At the DFT-LDA level, polar orthorhombic (Pca21) Hf0.5Zr0.5O2 with Mg on 3.12% of the cation sites and compensating vacancies on 1.56% of the O sites ((001) film at -2% biaxial strain, one quasi-random Zr16Hf15MgO63 cell, uniform polarization reversal through the tetragonal structure) (remark: the same calculation in r2SCAN+rVV10 missed its lab check; real films switch at far lower fields) shows an intrinsic coercive field from the path's steepest slope (forward) of 10.3 MV/cm and an intrinsic coercive field from the path's steepest slope (backward) of 9.4 MV/cm.
At the PBEsol ΔSCF on r²SCAN+rVV10 geometries level, a surface Rh atom (bonded to 9 Rh, and to O of the adsorbate; 0.1 Å above the adsorbate-free surface's top heavy atom) beside intact adsorbed iPrOH on bare Rh(111) (coverage 1.01 per nm²) shows a core-level Rh 3d5/2 binding energy (from the Fermi level, calibrated to one measured line) of 307.02 eV and a core-level Rh 3d5/2 binding-energy shift (relative to the substrate's own line) of -0.20 eV.
According to transition-state theory on HSE06-D3(BJ)//r²SCAN+rVV10, the reaction [C4H10N]* + Hf(NMe2)4 → NMe2* + [C4H10N]Hf(NMe2)3 (Hf(NMe2)4 = tetrakis(dimethylamido)hafnium) at a full inhibitor layer of butylamine (bound by BuNH2 + OH* → C4H10N* + H2O; 4.2 per nm²), less one molecule per cell, on non-crystalline HfO2 with 6.7 surface OH groups per square nanometer (A = 1.19 nm², P = 10 Pa) (remark: not checked against measurements; from a constrained structure, not a true saddle; one patch of a glass that a learned potential made; the constraint may raise the top; the products lie above the transition state; with estimated vibrations) has a log10 of the rate constant of the reaction from the adsorbed state in s⁻¹ (250 °C) of -3.2.
According to DD-RSH-CAM, Si on Mo's site in 2H-MoS2 (space group P63/mmc) has a distance from the Si atom to its nearest neighbour, S (charge 0) of 2.21 Å, a displacement of the Si atom from the lattice site (charge 0) of 0.51 Å, a distance from the Si atom to its nearest neighbour, S (charge -1) of 2.29 Å, a displacement of the Si atom from the lattice site (charge -1) of 0.02 Å, a distance from the Si atom to its nearest neighbour, S (charge -2) of 2.30 Å and a displacement of the Si atom from the lattice site (charge -2) of 0.01 Å.
At the DFT-LDA level, perovskite-type BaTiO3 (coherently strained (001) film, biaxial ε∥ = -1%, P4mm symmetry, referred to pseudocubic axes with b ≥ a) (remark: not checked against measurements; functionals give different space groups) shows a lattice constant a of 3.909 Å, a lattice constant b of 3.909 Å, a lattice constant c of 4.002 Å, a volume per formula unit of 61.14 Å³ and a mean bond angle at the anions that join octahedra of 175.3 degrees.
According to optB88-vdW//r²SCAN+rVV10, Mo(CO)6 adsorbed on a full inhibitor layer of benzotriazole (bound by benzotriazole + OH* → C6H4N3* + H2O; 2.1 per nm²) on non-crystalline SiO2 with 4.1 surface OH groups per square nanometer (supercell area of 1.45 nm²) (remark: not checked against measurements; one patch of a glass that a learned potential made; the slab has a lower form) has a molecular adsorption energy (negative if bound) of -0.93 eV.
According to rev-vdW-DF2, O2* dissociation to 2 O* on Cu(111) (remark: not checked against measurements) has a reaction energy (each species adsorbed separately) of -2.51 eV.
At the HSE06 on r²SCAN geometries level, an O atom (bonded to 2 In and 2 Ga; 3.99 Å from the defect) at interstitial H (charge -1; as a hydroxyl; nearest metals Zn at 2.3 Å, Ga at 2.4 Å, Ga at 2.4 Å, In at 2.8 Å and In at 3.2 Å) in amorphous In-Ga-Zn oxide (In:Ga:Zn = 1:3:2) (remark: such values missed their lab check; a learned potential made the glass; metals trap two of the electrons, and in HSE06 such forms are almost never as stable as charge +1; includes a lasting rearrangement of the glass) shows a quadrupole coupling C_Q of ¹⁷O of -1.55 MHz.
At the DD-PBE0 level, the fluorine-on-oxygen substitutional defect in InGaZnO4 (amorphous) (oxygen position formerly bound to one zinc (1.91 Å) and three indium atoms (2.16, 2.16, 2.29 Å)) (remark: a learned potential made the glass; not checked against measurements; one site in one model) shows a reaction energy of filling the O vacancy (negative if favourable) (from ½F2, charge 0 when empty and +1 when filled, Fermi level at the conduction band minimum) of -4.06 eV and a reaction energy of filling the O vacancy (negative if favourable) (from ½F2, charge +2 when empty and +1 when filled, Fermi level at the conduction band minimum) of -5.79 eV.
At the B2GP-PLYP-D3(BJ)//ωB97X-D3(BJ) level, the reaction Si(O)H(OH)(g) + e⁻ → Si(O)H⁺(g, rearranged) + OH(g) + 2e⁻ (remark: not checked against measurements) shows a thermochemical threshold energy at 0 K of 11.68 eV.
According to DFT-LDA, a (001) superlattice of perovskite SrTiO3 and SrZrO3 (1 and 1 cation planes in turn, stress-free, space group Pc, pseudocubic axes a ≤ b) (remark: the same calculation in PBEsol on the r2SCAN+rVV10 structure missed its lab check; its symmetry isn't settled) has an optical permittivity along a of 5.20, an optical permittivity along b of 5.20 and an optical permittivity along c of 5.32.
At the scalar-relativistic r²SCAN level, an isolated pair of neutral Be and Pd atoms (lowest electronic state found, classical scattering by the repulsive part of the potential, Pd striking Be at rest, by laboratory energy) (remark: not checked against measurements) shows a nuclear stopping cross section (at 1281 eV) of 404 eV Å², a nuclear stopping cross section (at 3843 eV) of 676 eV Å², a nuclear stopping cross section (at 12808 eV) of 1000 eV Å² and a nuclear stopping cross section (at 38425 eV) of 1270 eV Å².
According to r²SCAN with half a core hole, an O atom (neighbours Ga at 1.87 Å (which has 5 O), Ga at 1.89 Å (4 O), In at 2.12 Å (5 O)) in amorphous mixed oxide of indium, gallium and zinc in the atomic proportions 2:1:1 (defect-free, melt-quenched sample 2, broadened by 1 eV, energy scale aligned to the experimental peak of ZnO) (remark: such values missed their lab check; a learned potential made the glass) has an onset of the O K-edge absorption (where the cross-section reaches 0.25 Mb) of 532.59 eV, a centroid of the O K-edge absorption (over 528 to 548 eV) of 538.83 eV and a peak energy of the O K-edge absorption (the only peak) of 535.3 eV.
According to PBEsol at r²SCAN's lattice, the complex formed by a H interstitial and Mg on the Al site (H(i)–Mg(Al)) in α-Al2O3 (space group R-3c) (charge +2, C1 symmetry, local vibrational mode: the 2nd highest of 3, a bend or wag of H across its bond to O) has a harmonic wavenumber of 1256 cm-1.
According to LAK on r²SCAN geometries, an O atom (bonded to 2 In and 2 Zn; 2.62 Å from the defect) at an O vacancy holding one H (charge -1; as H on metal; the missing O was bonded to 2 Ga and 1 Zn; nearest metals Ga at 1.6 Å, Zn at 2.0 Å, In at 3.0 Å, Zn at 3.2 Å and Zn at 3.4 Å) in amorphous In-Ga-Zn oxide (In:Ga:Zn = 1:1:2) (remark: such values missed their lab check; a learned potential made the glass; it may ionize in a larger cell; metals trap two of the electrons, and in HSE06 such forms are almost never as stable as charge +1; includes a lasting rearrangement of the glass) has a quadrupole coupling C_Q of ¹⁷O of -2.51 MHz.
At the HSE06 hybrid DFT level, the complex formed by an O vacancy defect and N on the O site (Vac(O)–N(O)) in β-Ga2O3 (ground-state configuration in each charge state) (remark: its two charges lie on unlike sites or axes; not checked against measurements) shows a transition level above valence band (+2/+1) of 1.44 eV, a pressure coefficient of the transition level's height above the valence band (+2/+1) of 2 meV/GPa and a pressure coefficient of the transition level's depth below the conduction band (+2/+1) of 44 meV/GPa.
According to scalar-relativistic ωB97M-V, an isolated system of one neutral manganese atom and one neutral iron atom (lowest state found, impact parameter b = 0, vs. Ecm) (remark: not checked against measurements) has a distance of closest approach (at 1000 eV) of 0.512 Å and a distance of closest approach (at 3000 eV) of 0.3549 Å.
According to optB88-vdW//rev-vdW-DF2, the formation of Ti(NH)* and N(CH3)2* from Ti(N(CH3)2)(NH)* on TiN(100) terminated by both N and Ti atoms (remark: this method puts whole depositions too far uphill) has a reaction energy (each species adsorbed separately) of 1.56 eV.
At the ωB97M-V//ωB97X-D3(BJ) level, the gas-phase reaction Ru(dmbd)(CO)2 + SiH3NHSiH3 → RuH(N(SiH3)2)(dmbd)(CO)2 (second reactant: a molecular model of an imide bridge; surface modeled: silicon nitride; dmbd: 2,3-dimethylbutadiene) (remark: not checked against measurements; the new group bends back onto the metal, which a surface may not allow) shows a reaction enthalpy at 298 K of -15.7 kJ/mol, a Gibbs energy of reaction at 100 °C and 1 bar of 60.6 kJ/mol, a Gibbs energy of reaction at 200 °C and 1 bar of 80.9 kJ/mol, a Gibbs energy of reaction at 300 °C and 1 bar of 101.0 kJ/mol and a Gibbs energy of reaction at 400 °C and 1 bar of 120.8 kJ/mol.
At the ωB97M-V without VV10//ωB97X-D3(BJ) level, gaseous NbI3 (name: niobium triiodide) (remark: not checked against measurements) shows a mean static electronic polarizability of 25.5 Å³.
According to r²SCAN+rVV10, the reaction MoO2Cl2 → MoO2Cl* + Cl* on amorphous WO3 with 4.1 OH per nm² (a model of tungsten's native oxide) (1.46 nm² cell) (remark: one patch of a glass that a learned potential made) has a length of the new Mo-O bond in the product of 1.84 Å and a length of the new Cl-W bond in the product of 2.32 Å.
At the r²SCAN + transition-state theory level, H_i in a-Ga-Zn-O (Ga:Zn = 1:2) (156-atom model no. 1) (remark: a learned potential made the glass; the activation energy is too high, to judge by measurements) shows a log10 of the defect's diffusivity in cm²/s (charge +1, at 100 °C) of -17.6, a log10 of the defect's diffusivity in cm²/s (charge +1, at 200 °C) of -14.4, a log10 of the defect's diffusivity in cm²/s (charge +1, at 300 °C) of -12.2 and a log10 of the defect's diffusivity in cm²/s (charge +1, at 400 °C) of -10.8.
At the PBE0-D3(BJ) level, gaseous Ir(C5Me5)(CO)2 shows a dipole moment of 5.09 D, a HOMO energy of -5.42 eV, a calculated HOMO-LUMO gap of 4.89 eV, a zero-point energy of 631.0 kJ/mol, a standard entropy at 298 K of 560 J/(mol K) and a harmonic wavenumber of the strongest infrared band of 2116 cm-1.
At the optB88-vdW//rev-vdW-DF2 level, the dissociation of adsorbed Ru(C2H5) into adsorbed Ru(CH3CH) and H on Ru(0001) (remark: the same calculation in rev-vdW-DF2 missed its lab check) shows an activation barrier from the adsorbed reactant of 0.49 eV.
At the ωB97M-V//ωB97X-D3(BJ) level, the electron-induced heterolytic cleavage SnClBr2 → SnBr2⁺ + Cl⁻ in the gas phase (remark: not checked against measurements) shows a thermochemical threshold energy at 0 K of 7.85 eV.
At the DFT (PBEsol) level, the tetragonal (P42/nmc) phase of Hf0.5Zr0.5O2 doped with Y on 12.5% of cation sites, with 3.12% of the O sites vacant for charge compensation (relaxed lattice parameters and positions (zero stress), one Hf14Zr14Y4O62 SQS, no configurational averaging) (remark: the same calculation in r2SCAN+rVV10 missed its lab check; the tetragonal cell is distorted, and is tetragonal only on average) shows a mean static permittivity (at fixed strain) of 35.4, a lowest principal static permittivity (at fixed strain) of 26.3, a middle principal static permittivity (at fixed strain) of 36.5 and a highest principal static permittivity (at fixed strain) of 43.3.
At the LC-ωPBE-D3(BJ)/SMD//B3LYP-D4 with no outer waters and a literature proton hydration energy level, H⁺ dissociation from aqueous [AsO2(OH)2]⁻ to form [AsO3(OH)]²⁻ (remark: the same calculation in ωB97M-V/SMD missed its lab check; the method's mean absolute error on like measurements is 4.1 log units) shows a pKa at 25 °C of 14.6.
At the r²SCAN with half a core hole level, an O atom (neighbours Zn at 1.95 Å (which has 4 O), Zn at 1.96 Å (4 O), Zn at 2.05 Å (4 O), In at 2.23 Å (6 O); 2.9 Å from the defect) at an O vacancy (charge +2; the missing O was bonded to 2 In and 2 Zn; nearest metals In at 2.0 Å, Zn at 2.3 Å, Zn at 2.3 Å, In at 3.0 Å and Zn at 3.4 Å) in amorphous mixed oxide of indium, gallium and zinc in the atomic proportions 3:1:1 (broadened by 1 eV, energy scale aligned to the experimental peak of ZnO) (remark: not checked against measurements; a learned potential made the glass; includes a lasting rearrangement of the glass) shows a peak cross-section of the O K-edge absorption (1st of 4 peaks) of 1.49 Mb, a peak cross-section of the O K-edge absorption (2nd of 4 peaks) of 1.01 Mb, a peak cross-section of the O K-edge absorption (3rd of 4 peaks) of 0.51 Mb and a peak cross-section of the O K-edge absorption (4th of 4 peaks) of 0.56 Mb.
According to HSE06 ΔSCF on r²SCAN+rVV10 geometries, the (10-10) surface of AlN with one OH group bound to each outermost aluminum atom and one hydrogen atom to each outermost nitrogen atom (remark: its lab check passed, but had no case like this; the surface is metastable, as it has a lower form; its calibration, in a metal, may not carry over) has a core-level Al 2p3/2 binding energy (interior line, about 6 Å deep, from the vacuum level, calibrated to one measured line) of 78.31 eV.
According to r2SCAN meta-GGA, a Zn atom (bonded to 4 O; 2.63 Å from the defect) at interstitial H (charge -1; as a hydroxyl; nearest metals Ga at 2.5 Å, Ga at 2.5 Å, Zn at 2.6 Å, Zn at 2.7 Å and Ga at 3.1 Å) in amorphous GaZnO_x (Ga/Zn = 2/1) (remark: not checked against measurements; a learned potential made the glass; metals trap two of the electrons, and in HSE06 such forms are almost never as stable as charge +1; includes a lasting rearrangement of the glass; without the cell's charged background, about 0.2 eV higher per unit of positive charge; with the core hole its sign may differ) has an initial-state Zn 1s binding-energy shift (relative to its element's mean in the defect-free film) of -0.35 eV and an initial-state Zn 1s binding-energy shift (relative to the same atom without the defect) of -0.12 eV.
At the PBE0-D3(BJ) level, the gas-phase reaction Al(CH3CH(CH2)CH3)2(iPr-amd) → Al(CH3CH(CH2)CH3)(iPr-amd)(CH3) + CH3CHCH2 (iPr-amd: N,N'-diisopropylacetamidinate) shows a magnitude of the transition state's imaginary frequency of 423 cm-1, a C-C distance in the transition state (breaking bond) of 2.222 Å, a Al-C distance in the transition state (breaking bond) of 2.075 Å and a Al-C distance in the transition state (forming bond) of 2.225 Å.
According to rev-vdW-DF2, the reaction cyclo[C(CHCH3)CHCHCHCH]* + O* → cyclo[C(CHCH2)CHCHCHCH]* + OH* on Ni(111) has a C-H distance in the transition state (breaking bond) of 1.45 Å, a H-O distance in the transition state (forming bond) of 1.28 Å, a magnitude of the transition state's imaginary frequency (rigid slab) of 1530 cm-1, a net Bader charge on the adsorbate in the transition state of -1.16 e and a zero-point correction to the forward barrier of -0.20 eV.